DFT results

r²SCAN run on V2S3 (divanadium trisulfide) (P-1) finished: shortest V–S distance = 2.33 Å
r²SCAN run on AuAlCr4S8 (F-43m) finished: shortest Al–S distance = 2.29 Å, shortest Cr–S distance = 2.36 Å, shortest Au–S distance = 2.42 Å
r2SCAN+rVV10 run on C22H16CuN10O6 (P-1) finished: shortest C–H distance = 1.08 Å, shortest O–N distance = 1.24 Å, shortest N–N bond length = 1.31 Å, shortest C–N distance = 1.33 Å, shortest Cu–N distance = 2.00 Å
r2SCAN+rVV10 run on KSn2I6 (C2/m) finished: shortest Sn–I distance = 2.83 Å, shortest K–I distance = 3.48 Å